Q: What does r²SCAN ΔSCF on r²SCAN+rVV10 geometries give for a surface Al atom (bonded to 3 O, and to N of the adsorbate; 0.3 Å above the adsorbate-free surface's top heavy atom) beside intact adsorbed SiH2(NHtBu)2 on bare alpha-Al2O3 (0001) (coverage 0.73 per nm²) (remark: its lab check passed, but had no case like this; partly dissociated, with a bond stretched by over 18%; its calibration, in a metal, may not carry over; a bond of the surface opens)?
A: The core-level Al 2p3/2 binding energy (from the vacuum level of the adsorbate-free surface, calibrated to one measured line) is 77.86 eV.

Task: estimate the PBEsol ΔSCF on r²SCAN+rVV10 geometries result for a surface Al atom (bonded to 6 Ni and 4 Al, and to O of the adsorbate; 0.1 Å above the adsorbate-free surface's top heavy atom; one of 2 alike) beside intact adsorbed O3 on clean (110)-oriented NiAl surface (coverage 1.08 per nm²) (remark: its lab check passed, but had no case like this; its calibration, in a metal, may not carry over; at best metastable, as a reacted form is lower).
Answer: core-level Al 2p3/2 binding energy (from the Fermi level, calibrated to one measured line) 72.81 eV

Task: estimate the HSE06 ΔSCF on r²SCAN+rVV10 geometries result for an Al atom (in AlClH2N; bonded to N and Cl, and to 2 O of the surface) of the adsorbed product of the step O-AlCl2* + NH3 → O-AlCl(NH2)* + HCl (earlier: AlCl3 monomer binds at O-H and loses Cl as HCl) on α-cristobalite SiO2 (101) with silanol number αOH = 4.9 nm⁻² (single silanols) (coverage 0.61 per nm²) (remark: its lab check passed, but had no case like this; its calibration, in a metal, may not carry over; the product may have lower forms).
Answer: core-level Al 2p3/2 binding energy (from the vacuum level of the adsorbate-free surface, calibrated to one measured line) 80.55 eV

Q: What does PBEsol ΔSCF on r²SCAN+rVV10 geometries give for a surface Al atom (bonded to 6 Ru and 2 Al, and to O of the adsorbate; level with the adsorbate-free surface's top heavy atom) beside reacted MoO2Cl2 (split into Cl2MoO (on Al and Ru) and O (on Al and Ru)) on clean (110)-oriented RuAl surface (coverage 1.00 per nm²) (remark: its lab check passed, but had no case like this; its calibration, in a metal, may not carry over; other products may be lower)?
A: The core-level Al 2p3/2 binding energy (from the Fermi level, calibrated to one measured line) is 72.10 eV.

Q: What does PBEsol ΔSCF on r²SCAN+rVV10 geometries give for a surface Al atom (bonded to 3 N, and to C of the adsorbate; 0.1 Å above the adsorbate-free surface's top heavy atom) beside intact adsorbed GaMe3 on clean (10-10)-oriented AlN surface (coverage 1.08 per nm²) (remark: its lab check passed, but had no case like this; partly dissociated, with a bond stretched by over 18%; its calibration, in a metal, may not carry over; at best metastable, as a reacted form is lower)?
A: The core-level Al 2p3/2 binding energy (from the vacuum level of the adsorbate-free surface, calibrated to one measured line) is 77.50 eV.